1. non-crystalline InGaZnO4, O atom (bonded to 2 In, 1 Ga and 1 Zn; to 3 In and 1 Ga without the defect; 2.31 Å from the defect) at an O vacancy (charge +2; the missing O was bonded to 1 In and 3 Zn; nearest metals Zn at 2.0 Å, In at 2.2 Å, Zn at 2.4 Å, Zn at 2.7 Å and Zn at 3.3 Å): r²SCAN (remark: such values missed their lab check; a learned potential made the glass; includes a lasting rearrangement of the glass) ¹⁷O NMR quadrupolar coupling parameter C_Q -2.79 MHz, EFG asymmetry parameter η 0.74
2. dried amorphous SiO2 substrate with exposed, strained silicon sites and 1.4 × 10¹⁴ free OH groups per cm², C atom (bonded to 2 H and 2 C; C-C 1.52 to 1.54 Å) of intact adsorbed BuPO3H2, areal coverage of 0.69 per square nanometer: PBEsol ΔSCF on r2SCAN+rVV10 geometries (remark: its lab check passed, but had no case like this; one small patch, and a learned potential made the glass; the surface is metastable, as it has a lower form; at best metastable, as a reacted form is lower) C 1s XPS peak position on a binding-energy scale zeroed at the adsorbate-free surface's vacuum level and calibrated with one measured line 291.33 eV
3. O2/hydroxylated m-HfO2(001), bridging OH density 7.6 nm⁻², associative (non-dissociative) adsorption at 0.95 nm⁻²: rev-vdW-DF2//r2SCAN+rVV10 (remark: not checked against measurements) electronic adsorption energy ΔE_ads, exothermic negative -0.13 eV
4. Si3N4, primary N recoil, β phase of Si3N4, site on a 3-fold axis coordinated by 3 Si, 182 atoms, T = 0 K, one 17.2 eV recoil event directed about 3° from [0001] and at 87° to a bond vector from the site, aimed 0.1 Å wide of the N atom 2.9 Å ahead: r2SCAN molecular dynamics PKA displacement at t = 2.94 fs 0.45 angstrom, PKA displacement at t = 3.7 fs 0.56 angstrom, PKA displacement at t = 5.27 fs 0.78 angstrom, PKA displacement at t = 7.85 fs 1.11 angstrom, PKA displacement at t = 11.98 fs 1.55 angstrom, PKA displacement at t = 17.49 fs 1.96 angstrom
5. clean Si(100)-p(2×2) with buckled dimers, S atom (in OS; bonded to O, and to Si of the surface) of reacted SOCl2 (split into OS (on Si) and 2 × Cl (on Si)), areal coverage of 0.85 per square nanometer: r2SCAN ΔSCF on r2SCAN+rVV10 geometries (remark: not checked against measurements; other products may be lower) initial-state part of the S 2p3/2 shift (relative to S bonded to O and 2 Cl in gaseous SOCl2) -3.74 eV
6. clean (110) surface of tungsten, methoxo(methyl)bis(methylcyclopentadienyl)hafnium adsorbed on a full inhibitor layer of aniline (bound by aniline → C6H6N* + ½ H2; 2.0 per nm²), less one molecule per cell,, simulation cell cross-section 1.48 nm²: rev-vdW-DF2//r2SCAN+rVV10 (remark: not checked against measurements) ΔE_ads for the molecularly adsorbed state (negative = stable) -1.58 eV
7. reaction Ru(dmbd)(CO)3* → Ru(dmbd)(CO)2* + CO* on Ru(0001) precovered with 1.3 dmbd per nm², 1.59 nm² cell, dmbd: 2,3-dimethylbutadiene: harmonic transition-state theory on r2SCAN+rVV10//rev-vdW-DF2 (remark: the same calculation in rev-vdW-DF2 missed its lab check on clean surfaces' barriers; may be too fast, as any rise to the separated fragments isn't counted) log10(sr) at 300 °C, with sr the reactive sticking coefficient without blocking by the layer 0.0
8. α-Al2O3 (space group R-3c, rhombohedral), Nb_Al, charge-state-specific ground-state geometry: HSE06 (remark: not checked against measurements) ε(0/1+) − Ev 4.74 eV, pressure coefficient of the (+1/0) charge transition level with respect to the valence band edge 8 meV/GPa, pressure coefficient of EC − ε(+1/0) 43 meV/GPa
9. Ir(111)-(2×2) with 0.25 ML of O in fcc sites, reacted SiH3Cl (split into ClSi (on Ir and O), 2 × H (on Ir) and OH (with O from the slab, with no bond to the surface)), areal coverage of 0.98 per square nanometer: r2SCAN on r2SCAN+rVV10 geometries (remark: other products may be lower) post-adsorption work function φ 5.79 eV
10. gas-phase dissociation Ru(PhEt)(cod) → Ru(cod) + PhEt, PhEt: ethylbenzene, cod: 1,5-cyclooctadiene: r2SCAN-D4//ωB97X-D3(BJ) (remark: not checked against measurements) bond strength (BDE, 0 K) 2.54 eV
11. AlI adsorbed on the Al-terminated θ-CuAl2(001) surface: rev-vdW-DF2 (remark: this method missed its lab check on binding energies) harmonic-oscillator adsorption free energy at 10 Pa, 200 °C -0.71 eV, harmonic-oscillator adsorption free energy at 10 Pa, 300 °C -0.47 eV, harmonic-oscillator adsorption free energy at 10 Pa, 400 °C -0.23 eV
12. decomposition step of surface-bound cyclic C(CHCH)CHCHCHCHCH to cyclic C(CCH)CHCHCHCHCH plus adsorbed H on Mo(110): harmonic transition-state theory on rev-vdW-DF2 (remark: this method missed its lab check on barriers) log10 k_fwd (s⁻¹) at 200 °C 9.3, log10 k_fwd (s⁻¹) at 300 °C 10.0, log10 k_fwd (s⁻¹) at 400 °C 10.5, lg(k_rev/s⁻¹) at 300 °C, site-normalised, unit coverages 3.3